Calculated properties

PBEsol gives PtPdNi2Si2Ge2 in Pm a D(E) averaged from about 0.4 eV below to about 0.4 eV above EF of 0.269 states/eV per atom and an alloy formation enthalpy from the Pm parent compounds PtPdNi₂Si₄ and PtPdNi₂Ge₄ of 24.06 meV/atom. r²SCAN+SOC predicts that hexagonal Ga4 Ti5 in P6₃/mcm, no. 193 (remark: doubtful: the average over energy may be far from the value at the Fermi level itself, and can even change the other way) has a D(E) averaged from about 0.4 eV below to about 0.4 eV above EF of 0.986 states/eV per atom. PBE+D3(BJ) predicts that orthorhombic Nb1 Se8 W3 in Pmm2, no. 25 has a D(E) averaged from about 0.4 eV below to about 0.4 eV above EF of 0.265 states/eV per atom. r2SCAN predicts that a neutral C interstitial in TiNb2Al9 in C2/m (36-atom cell) has a D(E) averaged from about 0.4 eV below to about 0.4 eV above EF of 0.206 states/eV per atom. r2SCAN predicts that an As-on-Pb substitution (6-fold site) in shandite-type Rh₃Pb₂Se₂ (1 in every 8 substituted) has a D(E) averaged from about 0.4 eV below to about 0.4 eV above EF of 0.502 states/eV per atom. PBE gives SrCaIr3O8 in R3m a D(E) averaged from about 0.4 eV below to about 0.4 eV above EF of 0.468 states/eV per atom. r²SCAN+D3(BJ) predicts that a P-on-Ge substitution (site 9 of 12) in rhombohedral C1 Ge3 in R3m, no. 160 (2.78% P doping) has a D(E) averaged from about 0.4 eV below to about 0.4 eV above EF of 0.137 states/eV per atom. vdW-DF-cx gives a neutral Cu-on-S antisite defect (next to 3 Cu) in hexagonal Cu1 Na2 S4 Ti1 in P-6m2, no. 187 (32 atoms per supercell) a D(E) averaged from about 0.4 eV below to about 0.4 eV above EF of 0.484 states/eV per atom.